[r2SCAN+rVV10] samarium-doped Hf0.5Zr0.5O2 in the polar Pca2_1 phase, Sm on 6.25% of cation sites with compensating V_O on 1.56% of O sites, stress-free, one quasi-random Hf15Zr15Sm2O63 cell (remark: not checked against measurements): unit-cell dimension a = 5.273 Å, lattice constant b = 5.060 Å, unit-cell dimension along the c axis = 5.097 Å
[PBE0-D3(BJ)//ωB97X-D3(BJ)] gaseous PtH, name: platinum monohydride (remark: not checked against measurements): vertical ionization potential = 9.36 eV
[a mean-field microkinetic model on RPBE//rev-vdW-DF2 (worse than guessing on published processes)] thermal-mode ALD of Mo3Si, step 1 Mo(CO)6, step 2 SiH4, step 3 H2, on the Si-terminated Mo3Si(110) growth surface, doses: 10 Pa for 2 s then 100 Pa for 10 s then 100 Pa for 10 s, with 5 s purges (remark: this model missed its lab check; growth from the precursor alone may be false; the model has no sink for the precursor's carbon, so any that stays limits growth; no growth of Mo3Si; that may be false, as this functional puts deposition too far uphill): net Mo atom uptake per ALD cycle at 100 °C = 0.00 atoms/nm², net Si atom uptake per ALD cycle at 100 °C = 0.00 atoms/nm², net Mo atom uptake per ALD cycle at 200 °C = 0.00 atoms/nm², net Si atom uptake per ALD cycle at 200 °C = 0.00 atoms/nm², net Mo atom uptake per ALD cycle at 300 °C = 0.00 atoms/nm², net Si atom uptake per ALD cycle at 300 °C = 0.00 atoms/nm²
[HSE06+rVV10 on r2SCAN+rVV10 geometries] one Ta atom on defect-free freestanding single-layer 1H-MoS2 (remark: not checked against measurements; a lower state that displaces an atom of the sheet isn't counted): out-of-plane migration barrier through the layer, starting at the deepest site = 1.96 eV
[r2SCAN with HSE06 band edges] 4H-silicon carbide (space group P6_3mc), Ca-for-C substitution (Ca_C), on the 2b site with 4 Si neighbours at a mean 1.88 Å, in the growth that favours it most, with chemical potentials relative to the elements of -0.63 eV for Ca and -0.03 eV for C (remark: not converged with the cell's size; not checked against measurements): defect formation energy of the +2 charge state for EF at the valence band edge = 7.52 eV, defect formation energy of the +1 charge state for EF at the valence band edge = 9.19 eV, defect formation energy of the 0 charge state for EF at the valence band edge = 11.36 eV, defect formation energy of the -1 charge state for EF at the valence band edge = 13.80 eV, defect formation energy of the -2 charge state for EF at the valence band edge = 16.93 eV, formation energy for EF in the middle of the band gap = 10.66 eV
[r2SCAN+rVV10] rearranged NH2/NH-terminated amorphous Si3N4 after adsorption of 6.9 HCl/nm², 1.16 nm² cell (remark: a rebuilt layer, which a real surface needn't reach; one patch of a glass that a learned potential made): q_N from Bader analysis before modification, averaged over surface N that will bond to 2 added H = -1.98 e, mean QTAIM (Bader) atomic charge of surface N in the modified surface, 2 added H attached = -1.44 e, average backbond length to Si before the modification for surface N bound to 2 of the added H (intact backbonds only) = 1.745 Å, mean N–Si back-bond length after modification, intact back bonds of surface N bonded to 2 added H = 1.832 Å
[r²SCAN] zinc-blende SiC (3C, F-43m) with 3.7% Sn substitution on the C sublattice (1.8×10²¹ dopants/cm³), periodic array of neutral dopants, at the undoped r2SCAN lattice, no spin-orbit coupling (remark: not checked against measurements; the valence band edge is ill-defined): calculated mean energy of the Sn p level in the gap (above the valence band edge) = 0.81 eV, calculated bottom of the Sn p level in the gap (above the valence band edge) = -0.18 eV, calculated top of the Sn p level in the gap (above the valence band edge) = 1.46 eV, occupancy of the Sn p level in the band gap = 100 %, share on Sn of the Sn p level in the gap = 34 %
[transition-state theory on rev-vdW-DF2//r2SCAN+rVV10 (no better than guessing on published processes)] Mo(110) (clean) vs. a-HfO2 (6.7 OH nm⁻²), initial uptake of tetrakis(dimethylamido)hafnium after the inhibitor acetylacetone (enol) (100 Pa; a full layer wherever it stays), precursor at 10 Pa (remark: this method missed its lab check on sticking probabilities; first steps on ideal surfaces, not a film's selectivity; one patch of a glass that a learned potential made; the limits are for a further step that takes 1 s or no time; this approach missed its lab check on selectivity; uptake on HfO2 may be too low; uptake on Mo(110) may be too high): lower bound on log10(r_uptake on Mo(110) / r_uptake on HfO2) at 150 °C = -11.7, lower bound on log10(r_uptake on Mo(110) / r_uptake on HfO2) at 250 °C = -9.4, upper estimate of log10 of the uptake rate on Mo(110) relative to HfO2 at 150 °C = -5.5, upper estimate of log10 of the uptake rate on Mo(110) relative to HfO2 at 250 °C = -1.7
[r2SCAN+rVV10] SiMe3(OEt) adsorbed on amorphous SiO2 with 4.1 OH per nm², coverage 0.69 per nm², intact (remark: this method missed its lab check; one small patch, and a learned potential made the glass; the surface is metastable, as it has a lower form): adsorption energy, defined as E(adsorbate/surface) − E(surface) − E(free adsorbate) = -1.01 eV
[HSE06 on r2SCAN geometries] non-crystalline InGaZnO4 formed by cooling at 270 kelvin per picosecond, Ga atom (bonded to 4 O; 2.77 Å from the defect) at interstitial H (charge -1; as a hydroxyl; nearest metals Zn at 2.5 Å, Ga at 2.6 Å, Zn at 2.6 Å, Ga at 2.8 Å and In at 2.8 Å) (remark: such values missed their lab check; a learned potential made the glass; it may ionize in a larger cell; metals trap two of the electrons, and in HSE06 such forms are almost never as stable as charge +1): ⁷¹Ga C_Q = -20.8 MHz
[r2SCAN on HSE06 geometries] o-hafnium oxide (space group Pca2_1), Si-for-Hf substitution (Si_Hf), charge -1, spin 1/2, about C1 symmetry, nucleus: O with 1 Si at 1.70 Å and 2 Hf at 2.09 to 2.24 Å, 1.7 Å from the atom with the most spin (remark: the electron may be partly the host's own): local spin population from Voronoi analysis = 0.036 electrons
[r2SCAN-D4//ωB97X-D3(BJ)] gaseous InCl2(OH2), name: aquadichloroindium (remark: not checked against measurements): vertical ionization potential = 8.63 eV, adiabatic ionization energy = 7.38 eV, vertical first electron affinity = 2.15 eV, electron affinity E(optimized neutral) − E(optimized anion) = 3.07 eV, vertical detachment energy of the anion = 3.78 eV
[harmonic transition-state theory on optB88-vdW//rev-vdW-DF2] CH3O(a) → HCHO(a) + H(a) on the Co(0001) facet (remark: the same calculation in rev-vdW-DF2 missed its lab check on barriers): log₁₀ of the forward rate constant kf (s⁻¹) at 200 °C = 3.7, log₁₀ of the forward rate constant kf (s⁻¹) at 300 °C = 5.3, log₁₀ of the forward rate constant kf (s⁻¹) at 400 °C = 6.5, log10 of the reverse reaction rate per site in s⁻¹ at unit coverages and 300 °C = 8.6
[HSE06 on r2SCAN+rVV10 geometries] rutile cell of 8 TiO2 formula units in which tin replaces 5 of the titanium atoms, one quasi-random cell, stress-free, space group Imm2 (remark: not checked against measurements): calculated bandgap energy = 3.70 eV
[HSE06 at r2SCAN's lattice] monoclinic ZrO2 (space group P21/c), interstitial H next to interstitial O, charge -1, C1 symmetry, local vibrational mode: the highest of 3, mainly a stretch of O-H: harmonic wavenumber ν̃ = 3736 cm^-1
[r2SCAN+rVV10] monoclinic (P21/c) Hf0.5Zr0.5O2 with La on 6.25% of the cation sites and compensating vacancies on 1.56% of the O sites, clamped to the polar phase's (001) plane at -1% biaxial strain, in its own lowest orientation, one quasi-random Hf15Zr15La2O63 cell: ECN of O = 3.3, average bond length lav of O = 2.130 Å
[r2SCAN+rVV10] bilayer of α-In2Se3 (fourfold side up) on α-In2Se3 (fourfold side down) in AbBcA AcBbA stacking, under a vertical pressure of 4 GPa, sites lettered from the bottom, anions in capitals (remark: not checked against measurements; a layer's own planes slip at some shifts, so it may keep its form only by symmetry): energy (enthalpy) relative to AbBcA BaCcB stacking = 373.02 meV per unit cell, vertical separation between the closest atomic planes of neighboring layers = 3.380 Å
[ωB97M-V//ωB97X-D3(BJ)] gaseous Ir(Me-amd)(C2H4)2, name: (N,N'-dimethylacetamidinato)bis(ethylene)iridium (remark: not checked against measurements): vertical ionization potential = 6.88 eV, adiabatic ionization energy = 6.57 eV, electron affinity E(optimized neutral) − E(optimized anion) = 0.01 eV
[harmonic transition-state theory on rev-vdW-DF2] surface reaction CH3C(CH)CH2* + O* ⟶ CH3C(CH)CH* + OH* on the Mo(321) slab (remark: this method missed its lab check on barriers): log₁₀(k1/s⁻¹), forward step, per site with θ = 1 for each adsorbed reactant, T = 200 °C = 3.7, log₁₀(k1/s⁻¹), forward step, per site with θ = 1 for each adsorbed reactant, T = 300 °C = 5.3, log₁₀(k1/s⁻¹), forward step, per site with θ = 1 for each adsorbed reactant, T = 400 °C = 6.4, log10 of the reverse reaction rate per site in s⁻¹ at unit coverages and 300 °C = 5.5
[r2SCAN with semicore states] amorphous In-Ga-Zn oxide (In:Ga:Zn = 1:2:1), Ga atom (bonded to 5 O at 1.88 to 2.04 Å) (the lower in coupling of 2 such), defect-free, quenched sample 4 (remark: such values missed their lab check; a learned potential made the glass): ⁷¹Ga C_Q = -11.8 MHz
[r²SCAN] amorphous In-Ga-Zn oxide (In:Ga:Zn = 2:1:1), O atom (bonded to 2 In and 1 Zn; 2.83 Å from the defect) at an O vacancy holding one H (charge +1; as H on metal; the missing O was bonded to 2 In and 1 Ga; nearest metals In at 2.1 Å, In at 2.4 Å, Zn at 2.6 Å, Ga at 2.7 Å and Zn at 3.1 Å) (remark: such values missed their lab check; a learned potential made the glass; the sign means little, as η is near 1): ¹⁷O QCC (C_Q) = -5.46 MHz, quadrupolar asymmetry = 0.95
[r2SCAN + transition-state theory with r2SCAN vibrations] Al2Y (space group Fd-3m), Y vacancy (remark: this method missed its lab check on diffusion in compounds): log10(D_defect / cm² s⁻¹) at 300 °C = -8.3
[ωB97X-D3(BJ)] reactant complex of the gas-phase oxidative addition Ru(tmm)(CO)2 + SiH2Cl2 → Ru(SiH2Cl)(tmm)Cl(CO)2, singlet; tmm: trimethylenemethane: length of the Si–Cl bond that is cleaved in the reaction = 2.07 Å, MBO of the Si–Cl bond that breaks in the reaction = 1.14, r(Ru–Si) for the bond made in the reaction = 2.38 Å, Mayer bond index of the Ru-Si bond that the reaction creates = 0.69, r(Ru–Cl) for the bond made in the reaction = 3.77 Å, Mayer bond index of the Ru-Cl bond that the reaction creates = 0.03
[HSE06] a-In-Ga-Zn-O (In:Ga:Zn = 1:4:1) containing an H_i defect, mean over 7 sites with 2 Ga around the hydroxyl's O (remark: a learned potential made the glass; not checked against measurements): lowest single-hop barrier, charge +1, proton hopping to another O = 0.68 eV